DFT results

1. MoSi2 in I4/mmm, cleavage fracture on a (001) plane decorated with Sc_Mo substitutional defects, C11b structure, Sc sheet of 2.44 nm⁻² or 1 per 4 primitive surface cells, uncharged cell, fracture plane between atomic layers spaced 1.33 Å, Si outermost on each face: PBEsol on rescaled r2SCAN geometries (remark: not checked against measurements) change in unrelaxed cleavage energy per Sc atom with respect to the pristine crystal -1.04 eV, σ_max of the rigid traction–separation curve (estimated at the r²SCAN peak position) 33.2 GPa, relative change in peak traction compared with the pure crystal, estimated at the r2SCAN peak opening -7.5 %